Computed values

r²SCAN gives a Zn atom (neighbours O at 1.92, 1.93 and 1.95 Å; nearest metal In at 2.92 Å; 2.06 Å from the defect) at an O vacancy (charge +1; the missing O was bonded to 1 In and 2 Zn; nearest metals In at 1.7 Å, Zn at 2.1 Å, Zn at 2.7 Å, In at 3.6 Å and In at 3.6 Å) in indium zinc oxide (amorphous, 5 In per 1 Zn) (remark: a learned potential made the glass; this form is never the stable one in HSE06) a local s spin magnetization inside the PAW sphere of 0.008 electrons, an atomic p spin population (PAW sphere) of 0.026 electrons and a local d spin magnetization in the PAW sphere of 0.019 electrons.
HSE06 ΔSCF on r2SCAN geometries predicts that a substitutional N atom (NSi) in diamond cubic Si (charge -1, atom: Si with 1 N at 1.83 Å and 3 Si at 2.35 to 2.43 Å, 1.8 Å from the defect) (remark: such values missed their lab check; one k-point can split like atoms by about 0.3 eV; the frozen core may make Si's shifts 10 to 20% too large) has a Si 2p core-level shift (CLS) referenced to the ideal bulk crystal of 0.67 eV.
r²SCAN gives β-Ga2O3 (C2/m) with substitutional Nb_Ga at a concentration of 1.6×10²¹ cm⁻³ (4.17% of Ga sites) (periodically repeated neutral dopants, site with 6 O neighbors and point symmetry m, r2SCAN lattice constants of the pristine host, no SOC) (remark: the same calculation in HSE06 missed its lab check; dopant states pin the Fermi level, so the carrier count is an estimate) a calculated bandgap shift upon doping, measured between the host-like band edges of 0.135 eV.
scalar-relativistic ωB97M-V gives the Br–Pd pair (neutral atoms, isolated) (ΔE = E_pair − ΣE_atom, lowest electronic state identified) (remark: not checked against measurements) a V(r = 0.3 Å) of 9816.1 eV, a V(r = 0.35 Å) of 6597.6 eV, a V(r = 0.4 Å) of 4665.7 eV, a V(r = 0.45 Å) of 3316.4 eV, a V(r = 0.5 Å) of 2362.8 eV and a V(r = 0.6 Å) of 1298.1 eV.
HSE06 predicts that an O vacancy near the interface of monoclinic ZrO2(001) on amorphous SiO2 (5.9 Å into the monoclinic ZrO2 from interface 1, at a site bonded to 3 Zr) (remark: one site in one model; this method missed its lab check) has an A_iso(91Zr) of the atom with the highest spin population, q = +1 of -91.0 MHz.
PBEsol ΔSCF on r2SCAN+rVV10 geometries gives 4H-SiC(0001), with one OH on each top Si atom (remark: an idealized termination) an interior Si 2p3/2 BE (depth ≈ 6 Å, vs. E_vac, one-point calibration to experiment) of 105.29 eV and an interior C 1s BE (depth ≈ 6 Å, vs. E_vac, one-point calibration to experiment) of 287.87 eV.
HSE06 on r2SCAN geometries predicts that an O atom (bonded to 4 In; 3.35 Å from the defect) at interstitial H (charge -1; as H on metal; nearest metals In at 1.9 Å, In at 1.9 Å, In at 3.0 Å, In at 3.1 Å and In at 3.4 Å) in amorphous In-Zn oxide (In:Zn = 2:1) (remark: such values missed their lab check; a learned potential made the glass; the structure isn't a minimum in HSE06; usually not the lowest form at this charge) has a C_Q (e²qQ/h) of ¹⁷O of -1.70 MHz.
BEEF-vdW on rescaled rev-vdW-DF2 geometries predicts that B in place of one Mo atom 2.1 Å below the Mo(110) surface (remark: the same calculation in rev-vdW-DF2 missed its lab check on pure metals) has an E_form(B_Mo) with respect to BH3(g) − 3/2 H2(g) and solid Mo of 0.88 eV and a segregation energy E_seg with respect to the same type of site at a depth of 4.4 Å (negative if this site is favoured) of -0.15 eV.